α-dicalcium silicate hydrate (Ca2SiO5H2), (001) face, outermost layer half a plane of O, subsurface H, O, Si, Ca, 2 O and H, from the bulk band edges | HSE06 | EA 1.06 eV
UP2S7(113) surface in Fddd, outermost layer half a plane of S, subsurface S, half a plane of S and PS, from the bulk band edges | HSE06 | EA 4.82 eV
Magnéli phase Ti8O15(001) surface, outermost layer O, subsurface Ti2O, from the bulk band edges | r²SCAN+U | EA 3.72 eV
w-BN(21-30) surface in P63mc, outermost layer BN, subsurface BN, from the bulk band edges | HSE06 | EA 0.69 eV; vs measured: BN (cubic, F-43m): electron affinity = -0.3 eV
CoNa5O2S(100) surface in P4/mmm, outermost layer Na3CoO2, subsurface Na2S, from the bulk band edges | r²SCAN | EA 1.83 eV
YPSe3S(011) surface in P-1, outermost layer Se, subsurface S, from the bulk band edges | HSE06 | EA 4.20 eV
Sr2GdRuO6 in P21/c, (010) surface, ending in O over O and Sr, from the bulk band edges | HSE06 | EA 4.06 eV
HgAg2GeS4(101) surface in I-42m, outermost layer half a plane of Hg, subsurface S, from the bulk band edges | HSE06 | EA 4.77 eV
β-NH4LiSO4(110) surface in Pna21, outermost layer O, subsurface 2 H, from the bulk band edges | HSE06 | EA 0.51 eV
half-Heusler SnPtTh(100) surface, outermost layer Pt, subsurface ThSn, from the bulk band edges | HSE06 | EA 3.59 eV
Sn2Ca5As6(010) surface in Pbam, outermost layer Ca, subsurface As, from the bulk band edges | r²SCAN+rVV10 | EA 2.11 eV
Sr2SiO3Cl2 in I4/m, (110) surface, ending in half a plane of Cl over 2 O, from the bulk band edges | HSE06 | EA 1.59 eV
In2MgN2(10-11) surface in R-3m, outermost layer In, subsurface N, from the bulk band edges | r²SCAN | EA 3.86 eV
In2Sr5P6(100) surface in Pbam, outermost layer P, subsurface Sr, from the bulk band edges | r²SCAN+rVV10 | EA 2.99 eV
monoclinic WO3 in P21/c, (10-2) surface, ending in W over O, from the bulk band edges | r²SCAN | EA 6.61 eV; vs measured: WO3 (P21/c): electron affinity = 6.4 eV
DyCl3 in Cmcm, (021) surface, ending in Cl over Dy, from the bulk band edges | HSE06 (remark: 4f levels left out) | EA 3.78 eV